formula  space group  case  method  remark  result
pristine RuAl(110)  -  ordered monolayer of the carboxylic acid C8H8O2 (R-COOH → RCOO* + ½ H2, R = benzyl), 3.99 molecules/nm², 2 per cell  rev-vdW-DF2  not checked against measurements; r2SCAN+rVV10's magnetism here may be an artefact  energy of reaction per attached molecule starting from the unfunctionalised substrate and the gas (negative if downhill) -1.81 eV; reaction energy per unit area relative to the uncoated surface and gas-phase molecules (negative = favorable) -7.2 eV/nm²; bare-surface work function Φ0 4.95 eV
indium gallium zinc oxide  #160  Na on the Ga site (NaGa), ordered host, 1×10²⁰ defects per cm³ in charge state -2, excluding free-carrier scattering  HSE06 (partly with r2SCAN force constants) + T-matrix and Boltzmann transport  the same calculation in r2SCAN missed its lab check on dopants that give free carriers; the defect's scattering is probably a little low; the real, disordered material conducts heat much less well  mean defect scattering rate of 1.5 THz phonons 2.0 ns⁻¹
CH₃CH₂OH* → CH₂CH₂OH* + H* on Ru(0001) precovered with 1.3 dmbd nm⁻²  -  1.59 nm² cell, dmbd: 2,3-dimethylbutadiene  harmonic transition-state theory on RPBE//rev-vdW-DF2  any barrier to entering the layer is left out  log10(reaction probability per collision from the gas) at 300 °C, site blocking by the layer ignored -13.1
CH₃N(CH₃)CH₂CHNCH₂ surface species on a NiAl(100) slab with aluminum termination  -  -  rev-vdW-DF2  this method missed its lab check  formation energy referenced to gas-phase CH₄, NH₃ and H₂ 3.07 eV
a Si vacancy near the interface of nitrided SiO2 on the polar faces of 4H-SiC  -  0.6 Å into the 4H-SiC from interface 1, the Si face, (0001), of 4H-SiC against nitrided SiO2, at a site bonded to 3 C + 1 N, Fermi level at the VBM of 4H-SiC, against Si  HISS  one site in one model; the defect moves or rebonds away from this site; not checked against measurements  E_f (q = +2) 4.37 eV; E_f (q = +1) 5.85 eV; E_f (q = 0) 8.32 eV
reaction AlH(Cp)* → AlH* + (Cp)* on Al/Ir-terminated IrAl(110)  -  -  harmonic transition-state theory on rev-vdW-DF2  this method missed its lab check on barriers; an adsorbate's ring lies on the surface, and has nearly left its metal; only an estimate, as no saddle converged  log10 of the forward rate constant in s⁻¹ at 200 °C 5.6; log10 of the forward rate constant in s⁻¹ at 300 °C 7.0; log10 of the forward rate constant in s⁻¹ at 400 °C 8.0
adsorbate-free Cu(111)  -  Si atom (bonded to N and 3 C) of intact adsorbed SiMe3(NH2), 1.14 nm⁻² coverage  RPBE ΔSCF on r2SCAN+rVV10 geometries  not checked against measurements; the hole is probably overscreened in this small cell  core-level Si 2p3/2 binding-energy shift (relative to Si bonded to N and 3 C in gaseous SiMe3(NH2), after adding the adsorbate-free surface's work function) -0.18 eV
hexagonal gallium nitride  -  F in an interstitial position adjacent to Ge on the Ga site (Fᵢ–Ge(Ga)), charge +1, spin 1/2, about C1 symmetry, nucleus: Ga with 4 N at 1.89 to 1.95 Å, 1.89 Å from the atom with the most spin  HSE  this charge is never the stable one  CQ(⁶⁹Ga) 18.0 MHz; EFG asymmetry parameter η 0.41; integrated spin magnetization in the atom's Voronoi volume -0.004 electrons; atomic s spin population ρs (PAW sphere) -0.006 electrons; p-projected spin magnetization within the atom's PAW sphere -0.010 electrons; d contribution to the site's PAW-sphere spin magnetisation 0.011 electrons
polar Pca2_1 Hf₀.₅Zr₀.₅O₂(111) slab between the (0001) faces of two ruthenium electrodes shorted together  -  6 cation layers thick, ordered cation sublattice, hcp Ru matched to the film's in-plane cell, single-domain model with abrupt interfaces, polarization taken relative to cubic fluorite, Ta-substituted first electrode plane at the top interface, polarization pointing toward that interface  TASK on r2SCAN+rVV10 geometries  not checked against measurements; the film became distorted at an interface  ΔΦB,n,top relative to the unmodified interface -0.91 eV
saddle point for the gas-phase SiH₂Cl₂ + PH₃ → PH₂SiH₂Cl + HCl protonolysis reaction  -  on the singlet potential energy surface  ωB97X-D3(BJ)  -  interatomic distance R(H-Cl) of the incipient bond 1.74 angstrom; Mayer bond order of the incipient H···Cl bond 0.31
isolated Ag adatom on fully H-terminated diamond(111), one H per top C atom  -  -  GGA-PBEsol  the same calculation in r2SCAN+rVV10 missed its lab check on barriers; a barrier under about 0.01 eV isn't resolved  Ed (hopping, easiest direction) 0.007 eV
gas-phase oxidative addition NbHCp2 + CH3OH → NbH2(CH3O)Cp2  -  -  r2SCAN-D4//ωB97X-D3(BJ)  the same calculation in ωB97M-V missed its lab check on transition metals' reaction enthalpies; the path may end in a higher isomer of the product  reaction enthalpy ΔHr (298 K) -107.1 kJ/mol
bare Ir(111)  -  ordered monolayer of the sulfonic acid C6H6O3S (R-SO3H → RSO3* + ½ H2, R = phenyl), 3.93 molecules per nm², 2 per cell  optB88-vdW on rev-vdW-DF2 geometries  this kind of calculation missed its lab check; such changes were mostly too negative; noisy by about 0.05 eV  work function change upon coating -3.15 eV
amorphous indium-gallium oxide (1:1 In:Ga)  -  O atom (bonded to 1 In and 2 Ga at 1.83 to 2.24 Å) (the lower in coupling of 2 such), defect-free, melt-quenched sample 7  r²SCAN  such values missed their lab check; a learned potential made the glass  ¹⁷O C_Q 3.72 MHz; EFG asymmetry parameter η 0.57
zircon-type ZrSiO₄  -  H in an interstitial position adjacent to Al on the Si site (Hᵢ–Al(Si)), charge +1, spin 1/2, about C1 symmetry, nucleus: O with 1 Si at 1.63 Å and 2 Zr at 2.12 to 2.33 Å, 2.85 Å from the atom with the most spin  HSE  the sign means little, as η is near 1  electric quadrupole interaction constant eQV_zz/h of O-17 2.85 MHz; EFG asymmetry parameter η 0.96
a-InGaZnO (In:Ga:Zn = 3:1:1)  -  Ga atom (bonded to 4 O; 2.61 Å from the defect) at interstitial H (charge -1; as a hydroxyl; nearest metals Zn at 2.4 Å, In at 2.6 Å, Ga at 2.6 Å, In at 2.7 Å and In at 2.9 Å)  LAK on r2SCAN geometries  such values missed their lab check; a learned potential made the glass; metals trap two of the electrons, and in HSE06 such forms are almost never as stable as charge +1; includes a lasting rearrangement of the glass  ⁷¹Ga QCC (C_Q) -7.3 MHz
Ti5Si3  P63/mcm  F migration by the interstitial mechanism, in the fastest direction, along [001]  RPBE + harmonic transition-state theory on rescaled r2SCAN geometries and vibrations  not checked against measurements  log₁₀[D(100 °C)/(m² s⁻¹)] -28.0; log₁₀[D(400 °C)/(m² s⁻¹)] -18.5; log₁₀[D(800 °C)/(m² s⁻¹)] -14.1; diffusion activation energy Q (from the slope of the Arrhenius plot at 400 °C) 1.58 eV; log₁₀[D₀/(m² s⁻¹)] at 400 °C -6.7
the reaction NH3* + I* → NH2* + HI* on Al/Cu-terminated θ-CuAl2(101)  -  -  harmonic transition-state theory on r2SCAN+rVV10//rev-vdW-DF2  the same calculation in rev-vdW-DF2 missed its lab check on barriers; only an estimate, as no saddle converged  log10(kf/s⁻¹) at 200 °C, per site at unit coverages -4.2; log10(kf/s⁻¹) at 300 °C, per site at unit coverages -1.2; log10(kf/s⁻¹) at 400 °C, per site at unit coverages 0.8; log10 of the backward rate constant in site⁻¹ s⁻¹ at 300 °C and unit coverages 10.6
chlorine-terminated Si₀.₅Ge₀.₅ (100) in the 2×1 reconstruction with singly capped dimer atoms  -  one impact of a neutral 50 eV Ar atom, incident at 55° from the normal, on a line that passes 1.64 Å from Cl 2.0 Å above the top and 1.44 Å from Cl 1.9 Å above the top, slab at 0 K, at the moment of the greatest force on the projectile  r2SCAN+rVV10 on r2SCAN geometries  not checked against measurements; one trajectory, not a mean  system potential energy measured from that of the unperturbed target and the free projectile 12.06 eV
amorphous indium-zinc oxide (1:3 In:Zn)  -  Zn atom (bonded to 4 O; 3.74 Å from the defect) at interstitial H (charge +1; as a hydroxyl; nearest metals Zn at 2.3 Å, Zn at 2.5 Å, Zn at 2.5 Å, Zn at 2.5 Å and In at 2.6 Å)  r²SCAN  not checked against measurements; a learned potential made the glass; without the cell's charged background, about 0.2 eV higher per unit of positive charge; with the core hole its sign may differ  initial-state Zn 1s binding energy relative to the average for zinc in the defect-free film -0.13 eV; change in the atom's initial-state Zn 1s binding energy on introducing the defect 0.07 eV
Ruddlesden-Popper Ba4Ti3O10  -  (001) film at +2% biaxial strain, space group Fmm2  GGA-PBEsol  not checked against measurements  strain energy referenced to the fully relaxed, stress-free cell 89.9 meV per formula unit; average in-plane normal stress (positive in tension) 2.8 GPa
intermediate species in the vapor-phase ligand exchange of BBr₃ with AlI₃ producing BBr₂I and AlBrI₂  -  singlet state, after bond formation but before bond cleavage  ωB97X-D3(BJ)  -  r(Al–Br) for the bond made in the reaction 2.42 angstrom; bond order (Mayer) of the Al–Br bond formed on going from reactants to products 0.72
rearranged form of amorphous Si3N4 with F and NH  -  one impact of a neutral 5 eV O atom, incident along the normal, aimed at a point 0.1 Å from the highest Si atom, on a line that passes 0.69 Å from F 0.6 Å above the top and 0.10 Å from Si 0.8 Å below the top, slab at 0 K, depths below the host's highest atom, negative above it  r2SCAN molecular dynamics  the total energy wasn't well conserved; one trajectory, not a mean; a learned potential made the glass  potential energy gain after 1.2 fs -0.02 eV; potential energy gain after 9.3 fs 0.06 eV; potential energy gain after 17.4 fs 1.14 eV; potential energy gain after 29.9 fs 2.09 eV; potential energy gain after 44.9 fs 1.60 eV; potential energy gain after 56.9 fs -0.20 eV
substitution of Si by B at the coincidence interface formed by the Si-terminated (111) surface of NiSi₂ and the Ta-terminated (0001) surface of WC-type TaN  -  substituting for Si 2.6 Å from the interface plane, one solute atom per 0.88 nm², matched at 7:12 surface cells, rotated by 10.9°, TaN strained by -1% and -1%  r²SCAN  not checked against measurements; an idealized interface, with no sites tried inside the TaN  solute binding energy relative to a substitutional site in bulk NiSi₂, negative if bound 0.22 eV